crystal & space group & system & functional & remark & result \\
\hline
gallium antimonide & F4̄3m & Si_Sb substitutional defect at a 30° Shockley partial with Sb core, Burgers vector 1/6⟨112⟩, line along ⟨110⟩, glide plane (111), core structure: glide set, with its core atoms paired along the line, one defect per 17.3 Å of line & HSE06 on r²SCAN geometries & the same calculation in r2SCAN missed its lab check in Si; includes the potential of a charged line, which depends on the cell; an electronic state is unsure & binding energy to the dislocation (positive if they attract, Fermi level 0.1 eV above the valence band) 0.26 eV; binding energy to the dislocation (positive if they attract, Fermi level 0.65 eV above the valence band) 0.26 eV \\
Pt/W(110) (single adatom, 3% biaxial tensile strain) & - & - & r²SCAN+rVV10 & not checked against measurements & hopping diffusion barrier in the easiest direction 0.588 eV \\
the reaction Ir(cod)(Cp)* → Ir(Cp)* + cod* on Ir(111) precovered with 1.2 (Cp) per nm² & - & 1.61 nm² cell, cod: 1,5-cyclooctadiene & r²SCAN+rVV10//rev-vdW-DF2 & the same calculation in rev-vdW-DF2 missed its lab check on clean surfaces' barriers; a stray imaginary mode, so a lower structure may lie near; DFT didn't follow the whole path; it binds differently on the clean surface; the clean surface's value is doubtful & energy of the transition state less that on the clean surface, both relative to the gas 0.62 eV \\
In-Ga-Zn oxide (amorphous, 1:4:1 metal atomic ratio) & - & metal with a share of the trapped electrons at an O vacancy holding one H (charge -1; with two electrons trapped on metals) & HSE06 ΔSCF on r²SCAN geometries & not checked against measurements; a learned potential made the glass; without the cell's charged background, about 0.2 eV higher per unit of positive charge; some sites may ionize in a larger cell; some sites include a lasting rearrangement of the glass; most sites are probably less stable than at charge +1 & core-level In 3d binding-energy shift (relative to its element's mean in the defect-free film, lowest of 11 sites where that is In) -1.63 eV; core-level In 3d binding-energy shift (relative to its element's mean in the defect-free film, highest of 11 sites where that is In) 0.08 eV; core-level In 3d binding-energy shift (relative to its element's mean in the defect-free film, mean over the 5 sites where it's bonded to 4 O) -0.40 eV; core-level In 3d binding-energy shift (relative to its element's mean in the defect-free film, mean over the 3 sites where it's bonded to 5 O) -1.00 eV; core-level Zn 2p binding-energy shift (relative to its element's mean in the defect-free film, mean over 4 sites where that is Zn) -0.09 eV; core-level Zn 2p binding-energy shift (relative to its element's mean in the defect-free film, lowest of 4 sites where that is Zn) -0.59 eV \\
Pd on Mo's site in amorphous Mo2C & - & mean over sites & PBEsol on r²SCAN geometries & not checked against measurements; a learned potential made the glass & substitution energy (against bulk Pd and bulk Mo) 0.55 eV \\
the aqueous reaction HF + H16GeSi9 (SMILES [SiH2]1[SiH]2[SiH2][SiH]3[SiH2][SiH]1[SiH2][GeH]([SiH2]2)[SiH2]3) → H17FGeSi9 (SMILES F[SiH2][SiH]1[SiH2][SiH]2[SiH2][GeH2][SiH2][SiH]([SiH2]1)[SiH2]2) & - & undissociated molecules at 1 mol/L in pure water, no explicit solvent & PBE0-D3(BJ)/SMD//B3LYP-D4 & checked against only a few measurements; the continuum hydrates HF too weakly & Gibbs energy of reaction at 25 °C -28.5 kJ/mol \\
reaction Ru(PhEt)(chd)* → Ru(chd)* + PhEt* on Ru(10-15) precovered with 1.2 PhEt per nm² & - & 1.69 nm² cell, PhEt: ethylbenzene, chd: 1,3-cyclohexadiene & rev-vdW-DF2 & the saddle has no imaginary mode on a rigid slab & Ru-C distance in the transition state (breaking bond) 3.30 Å; net Bader charge on the adsorbate in the transition state -0.79 e; zero-point correction to the forward barrier -0.01 eV \\
SiMe3(NHSiMe3) adsorbed on fluorinated bixbyite In2O3(111), with 3.4 bridging F per nm² & - & coverage 0.56 per nm², intact & r²SCAN+rVV10 & not checked against measurements & adsorption energy (negative if bound) -1.17 eV \\
Al- and Ta-codoped o-HfO₂ (Pca2₁), Al at 6.25% and Ta at 6.25% of the cation sublattice & - & (001) thin film, 0% epitaxial strain, one Hf₂₈Al₂Ta₂O₆₄ SQS supercell, lowest unconstrained path found for ferroelectric switching of 32 f.u. & HSE06 on r²SCAN+rVV10 geometries & - & theoretical band gap (at the transition state) 5.5 eV \\
Nb₂O₅ with an amorphous structure & - & one triplet O2 molecule, at one cell's bottleneck, in a ring of 7 Nb and 7 O atoms, centred 2.05 Å from the nearest atom of the undisturbed glass, closest contact O to O 2.31 Å & transition-state theory on r²SCAN+rVV10 & not checked against measurements; a learned potential made the glass; bonds of the glass change; the search can miss sites where the gas takes an electron or reacts; uncertain by an order of magnitude or more; a real film may be far more permeable & log10 of the permeability in mol/(m s Pa) (that cell's, dilute gas, 25 °C) -41.0; log10 of the permeability in mol/(m s Pa) (that cell's, dilute gas, 200 °C) -31.7; log10 of the permeability in mol/(m s Pa) (that cell's, dilute gas, 400 °C) -26.9 \\
2-atom Mo cluster on H-covered Si(100)-(2×1), each dimer atom bearing one H & - & minimum-energy geometry found, adsorbate–surface reaction allowed & r²SCAN+rVV10 & an atom lies within the surface; the lowest form lies wholly beneath the top layer; it reacts with the surface, and a lower structure may well be missing & shortest Mo-Mo distance within the cluster 3.20 Å; shortest distance to a surface Si atom 2.37 Å; adhesion energy against the free cluster frozen in this shape (positive if bound) 6.17 eV \\
O-site F in amorphous In-Ga mixed oxide ([In]:[Ga] = 1:5) & - & site: O, original bonds: O–Ga 1.85 Å, O–Ga 1.85 Å, O–Ga 1.89 Å & DD-PBE0 & a learned potential made the glass; not checked against measurements; one site in one model; one of its charges may have a lower form; the ion has left its site, so it's more like an interstitial near a neutral vacancy; includes a lasting rearrangement of the glass & transition level below conduction band (+1/-1) 0.07 eV \\
zircon-type hafnium silicate & - & Ti-H pair (Ti_{Hf}–Hᵢ), charge 0, spin 1/2, about C1 symmetry, nucleus: Ti with 8 O at 2.03 to 2.33 Å, part of the defect and with the most spin & DD-PBE0 on HSE06 geometries & transition-metal guests' couplings missed their lab check; the orbital term is left out, and may be large & axial ⁴⁷Ti hyperfine coupling b (A∥ = a + 2b) 18.8 MHz \\
Al(CH₃)₂Cl* → Al(CH₃)₂* + Cl* on NiAl(110) (Al/Ni-terminated) with 3.0 nm⁻² of preadsorbed N,N'-dimethylacetamidinate & - & 1.64 nm² cell, Me-amd: N,N'-dimethylacetamidinate & r²SCAN+rVV10//rev-vdW-DF2 & the same calculation in rev-vdW-DF2 missed its lab check on clean surfaces' barriers; it binds differently on the clean surface; the clean surface's cell may differ in width & energy of the transition state less that on the clean surface, both relative to the gas 1.35 eV \\
Co/Nb(2 ML)/Ta(110) (single adatom, pseudomorphic film) & - & - & RPBE & the same calculation in r2SCAN+rVV10 missed its lab check on metal adatoms; functionals disagree on its spin; the added element's arrangement is assumed & adsorption energy from the free atom (negative if bound) -3.876 eV \\
a-InGaO (In:Ga = 2:1) & - & O atom (bonded to 4 In at 2.11 to 2.37 Å), quenched, defect-free, sample ID 8 & HSE06 on r²SCAN geometries & such values missed their lab check; a learned potential made the glass & quadrupole coupling C_Q of ¹⁷O 2.05 MHz \\
SiH₃CH₃(ads) → SiH₂CH₃(ads) + H(ads) on TaSi₂(101̄2) (Si termination, Cl precoverage 9.2 nm⁻²) & - & lateral cell area: 1.53 nm² & optB88-vdW//rev-vdW-DF2 & the same calculation in rev-vdW-DF2 missed its lab check on clean surfaces' barriers; the surface itself rearranges; the layer has a lower arrangement that the search missed; the layer rearranges into a higher form than its reference, and a lower one may exist; may include a further rebuilding of the surface; the layer is metastable & activation barrier from the adsorbed reactant 1.09 eV \\
decomposition of SiHCl₃* to SiCl₃* and H* on the Sc/Si-terminated (010) surface of ScSi indexed with c < a < b & - & - & rev-vdW-DF2 & this method missed its lab check; the path may rise further; it probably has a faster way to split; only an estimate, as no saddle converged; a reactant or product has no intact minimum; further bonds break past the saddle & energy of the transition state relative to the gas-phase reactant -2.88 eV \\
amorphous Ga2O3 & - & O atom (bonded to 3 Ga; 3.05 Å from the defect) at interstitial H (charge -1; as a hydroxyl; nearest metals Ga at 2.4 Å, Ga at 2.5 Å, Ga at 2.7 Å, Ga at 2.7 Å and Ga at 2.8 Å) & HSE06 on r²SCAN geometries & such values missed their lab check; a learned potential made the glass; metals trap two of the electrons & quadrupole coupling C_Q of ¹⁷O 6.07 MHz \\
polar orthorhombic (Pca21) ZrO2 with Zn on 3.12% of the cation sites and compensating vacancies on 1.56% of the O sites & - & (111) film at -2% biaxial strain, one quasi-random Zr31ZnO63 cell, uniform polarization reversal through the tetragonal structure & r²SCAN+rVV10 & this method missed its lab check; real films switch at far lower fields & intrinsic coercive field from the path's steepest slope (forward) 7.6 MV/cm; intrinsic coercive field from the path's steepest slope (backward) 5.5 MV/cm \\
amorphous HfO2 with 6.7 F per nm² & - & surface Hf atom (bonded to 5 O and F, and to F of the adsorbate; 3.3 Å below the adsorbate-free surface's top heavy atom) beside intact adsorbed SiF4, coverage 0.84 per nm² & r²SCAN ΔSCF on r²SCAN+rVV10 geometries & its lab check passed, but had no case like this; one small patch, and a learned potential made the glass; the surface is metastable, as it has a lower form; its calibration, in a metal, may not carry over; a bond of the surface opens; less sure for a transition metal in a compound & core-level Hf 4f7/2 binding energy (from the vacuum level of the adsorbate-free surface, calibrated to one measured line) 22.53 eV \\
GaSe multilayer of 4 layers with AbbA BccB AbbA BccB stacking & - & stacking sequence read from the bottom up, capital letters denote anions & rev-vdW-DF2 & not checked against measurements; sensitive to the choice of valence shells & interlayer binding energy (per interface) 15.64 meV/Å² \\
HfSi2 & Cmcm & C49 structure, axes c < a < b, in tension along [001], other stresses relaxed & DFT (r2SCAN) & this method missed its lab check; in r2SCAN an instability sets in before the peak & ideal tensile strength (first peak of the true stress) 28.2 GPa; ratio of the ideal strength to the Young's modulus 0.111 \\
pristine Ge(001)(2×1) & - & band of the symmetric P-H stretch of PH2 bonded to Ge (one mode per cell) at the reacting site after the step PH3(g) → PH2* + H* (at the two atoms of one dimer (bare Ge and bare Ge)), A_cell = 2.6 nm² & DFT (PBEsol) & the product may have lower forms & mean length of the stretching bonds 1.438 Å \\
HZO & Pc & C-Ti pair (C_{O}–Ti_{Hf}), polar orthorhombic phase, Hf and Zr in alternate (001) planes, charge -1, spin 1/2, on the O site with 2 Hf and 1 Zr at a mean 2.11 Å, about C1 symmetry, nucleus: Hf with 6 O at 2.04 to 2.27 Å and 1 C at 2.25 Å, 2.25 Å from the atom with the most spin & DD-PBE0 on HSE06 geometries & hardly checked against measurements for such a metal; this charge is never the stable one; the isotropic part lacks core polarization & isotropic ¹⁷⁷Hf hyperfine coupling a -5.91 MHz; axial ¹⁷⁷Hf hyperfine coupling b (A∥ = a + 2b) 0.81 MHz \\
gaseous HfF4(AsH3) & - & name: (arsine)tetrafluorohafnium & G0W0@ωB97X-D3(BJ)//ωB97X-D3(BJ) & not checked against measurements & binding energy of occupied level 7 (counted from the highest, with levels of like energy grouped) 15.9 eV; binding energy of occupied level 8 (counted from the highest, with levels of like energy grouped) 22.1 eV; binding energy of occupied level 9 (counted from the highest, with levels of like energy grouped) 35.5 eV; binding energy of occupied level 10 (counted from the highest, with levels of like energy grouped) 36.3 eV \\
gas-phase protolysis Co(EtCp)2 + HCl → Co(EtCp)Cl + EtCpH & - & EtCpH: 1-ethylcyclopentadiene & r²SCAN-D4//ωB97X-D3(BJ) & the same calculation in ωB97M-V missed its lab check on activation energies; DFT didn't confirm the whole path & transition-state enthalpy at 298 K (relative to the separated reactants, doublet path, step 2 of 2) 47.4 kJ/mol \\
a-GaZnO (Ga:Zn = 1:2) & - & O atom (of a hydroxyl; neighbours Zn at 1.92 Å (which has 4 O), Zn at 2.01 Å (4 O), Zn at 2.09 Å (5 O); H at 1.038 Å; 1.04 Å from the defect) at interstitial H (charge -1; as a hydroxyl; nearest metals Zn at 2.2 Å, Zn at 2.4 Å, Zn at 2.4 Å, Zn at 2.5 Å and Zn at 2.6 Å) & DFT (r2SCAN) & not checked against measurements; a learned potential made the glass; metals trap two of the electrons, and in HSE06 such forms are almost never as stable as charge +1; includes a lasting rearrangement of the glass; without the cell's charged background, about 0.2 eV higher per unit of positive charge; with the core hole its sign may differ & initial-state O 1s binding-energy shift (relative to its element's mean in the defect-free film) 0.32 eV; initial-state O 1s binding-energy shift (relative to the same atom without the defect) 0.43 eV \\
vacancy on the Si site near the SiO₂-on-4H-SiC(11̄00) interface & - & 1.0 Å into 4H-SiC from interface 1, site bonded to 3 C + 1 O & HISS & one site in one model; one charge is only metastable; the defect moves or rebonds away from this site; includes a wider rearrangement of the stack; its rebonding leaves an atom further out short of a bond; the same calculation in HSE06 missed its lab check & transition level above valence band of 4H-SiC (-1/-4) 4.05 eV \\
bare (101̄0) surface of GaN & - & ordered monolayer of the carboxylic acid C12H24O3 (R-COOH → RCOO* + H*, R = 11-hydroxyundecyl, H* on a surface anion), 2.43 × 10¹⁴ molecules/cm², 2 per cell & r²SCAN+rVV10 on rev-vdW-DF2 geometries & this kind of calculation missed its lab check; such changes were mostly too negative & change in work function on coating (the step in the vacuum level, with no band bending) -1.38 eV \\
TiAlN₂ & I4₁/amd & phosphorus trapped by the nitrogen vacancy, P with 3 Al and 3 Ti neighbors & DFT (r2SCAN) & rough, from a coarse k-mesh & relaxation volume 13.4 Å³ \\
molybdenum & Im3̄m & cleavage along a (100) plane doped with Cd at Mo sites, cadmium sheet concentration 2.52/nm², equivalent to 1 in every 4 primitive planar cells, neutral supercell, split at an interlayer distance of 1.58 Å & DFT (r2SCAN) & r2SCAN probably overstates the clean faces' magnetism & rigid separation energy (at a rigid opening of 0.25 Å) 0.367 J/m²; rigid separation energy (at a rigid opening of 0.45 Å) 0.990 J/m²; rigid separation energy (at a rigid opening of 0.65 Å) 1.715 J/m²; rigid separation energy (at a rigid opening of 0.9 Å) 2.609 J/m²; rigid separation energy (at a rigid opening of 1.4 Å) 4.058 J/m²; rigid separation energy (at a rigid opening of 2.2 Å) 5.362 J/m² \\